First-principles data

Q: What does LDA (VWN) give for AlP [P-6m2] (at 2 GPa) (remark: doubtful: it includes the strain energy of another functional's geometry)?
A: The ΔH relative to P63/mmc is -233.1 meV/atom.

Q: What does revTPSS give for wurtzite GaP [P63mc] (under 1.5 GPa pressure) (remark: doubtful: it includes the strain energy of another functional's geometry)?
A: The ΔH relative to P63/mmc is -479.9 meV/atom.

Task: estimate the DFT (r2SCAN) result for stishovite (SiO2) [P42/mnm] (under 4 GPa pressure) (remark: doubtful).
Answer: ΔH relative to P63/mmc -103.2 meV/atom

Q: What does DFT (r2SCAN) give for NaS [P-62m] (at 6 GPa)?
A: The ΔH relative to P63/mmc is 16.27 meV/atom.

Q: What does SCAN give for zincblende CuO (under 1 GPa pressure) (remark: doubtful: it includes the strain energy of another functional's geometry)?
A: The ΔH relative to P63/mmc is -120.8 meV/atom.